DFT results

gaseous Re(NMe2), name: (dimethylamido)rhenium by ωB97M-V//ωB97X-D3(BJ) (remark: not checked against measurements) -> vertical ionization energy 6.98 eV, electron affinity at the fixed neutral geometry 0.40 eV, adiabatic electron affinity (AEA) 0.64 eV
gaseous Co(tmeda), name: (tetramethylethylenediamine)cobalt by ωB97M-V//ωB97X-D3(BJ) (remark: not checked against measurements; a ground state's spin is unsure; not a one-electron transition, so may not be a spectrum's first strong band) -> vertical ionization energy 4.46 eV
gaseous W(PF3)2, name: bis(trifluorophosphine)tungsten by PBE0-D3(BJ)//ωB97X-D3(BJ) (remark: not checked against measurements) -> vertical ionization energy 7.69 eV, electron affinity at the fixed neutral geometry 1.81 eV, adiabatic electron affinity (AEA) 2.07 eV, vertical photodetachment energy of the anion 2.36 eV
gaseous CHCl2Br, name: bromodichloromethane by ωB97M-V//ωB97X-D3(BJ) -> vertical ionization energy 10.82 eV, adiabatic ionization energy 10.52 eV
gaseous HfMe4, name: tetramethylhafnium by CCSD(T)//ωB97X-D3(BJ) (remark: not checked against measurements) -> vertical ionization energy 9.55 eV, adiabatic ionization energy 8.79 eV
gaseous InH2Br, name: bromodihydridoindium by B2GP-PLYP-D3(BJ)//ωB97X-D3(BJ) (remark: not checked against measurements) -> vertical ionization energy 10.15 eV, adiabatic ionization energy 9.69 eV, electron affinity at the fixed neutral geometry 0.44 eV, adiabatic electron affinity (AEA) 1.07 eV, vertical photodetachment energy of the anion 1.96 eV
gaseous Si(nPr)(OMe)2, name: dimethoxo(propyl)silicon by B2GP-PLYP-D3(BJ)//ωB97X-D3(BJ) (remark: not checked against measurements) -> vertical ionization energy 7.07 eV, adiabatic ionization energy 5.70 eV, electron affinity at the fixed neutral geometry 0.32 eV, adiabatic electron affinity (AEA) 1.08 eV, vertical photodetachment energy of the anion 1.84 eV
gaseous SiF3(OCH2CF3), name: trifluoro(2,2,2-trifluoroethoxy)silane by B2GP-PLYP-D3(BJ)//ωB97X-D3(BJ) (remark: not checked against measurements) -> vertical ionization energy 12.75 eV, adiabatic ionization energy 11.40 eV